Bi2Cu2O2TeSe (P4mm) was studied in r2SCAN with spin–orbit coupling (remark: The undoped crystal's own electrons and holes change the coefficient by 10 μV/K or more up to 10²⁰ per cm³ at 300 K, up to 10²⁰ at 600 K and up to 10²¹ at 900 K, and the second set's often at heavier doping and lower temperature too. Those values, of which some even have their sign reversed, hang on the gap, and on giving electrons and holes the same relaxation time. r2SCAN usually makes a gap too narrow. HSE06 gives these bands a gap of 0.25 eV), where its intrinsic carrier concentration at 300 K equals 1.7e+19 per cm³, its intrinsic carrier concentration at 600 K equals 6.1e+19 per cm³ and its intrinsic carrier concentration at 900 K equals 1.3e+20 per cm³.
Within r2SCAN, LiLaGe2 (Pnma) is found to have a relative increase in electrical resistivity with temperature at 300 K of 0.36 % per K, a 77 K resistivity of 14 uOhm cm, an electrical resistivity ρ at 300 K of a 8 nm wire oriented along the most favourable of the three axes of 72 uOhm cm, a 300 K current-weighted mean free path of conduction electrons of 5.9 nm, a Drude relaxation time at 300 K of 14 fs and a κ_el at 300 K from the Wiedemann–Franz relation of 8.8 W m⁻¹ K⁻¹.
Within r2SCAN, SrCu2GeSe4 (Ama2) (at 300 K) is found to have a frequency ω at which the normalized cumulative κ_L reaches 50% of 30 cm^-1 and a frequency ω at which the normalized cumulative κ_L reaches 90% of 62 cm^-1.
N-type carriers in ordered MgTe0.5S0.5 (I-42d, no. 122) was studied in r2SCAN with spin–orbit coupling, where its Seebeck coefficient at 300 K and a carrier concentration of 1e+18 cm⁻³ equals -366 uV/K, its Seebeck coefficient at 300 K and a carrier concentration of 1e+19 cm⁻³ equals -207 uV/K, its Seebeck coefficient at 300 K and a carrier concentration of 1e+20 cm⁻³ equals -104 uV/K and its Seebeck coefficient at 300 K and a carrier concentration of 1e+21 cm⁻³ equals -29 uV/K.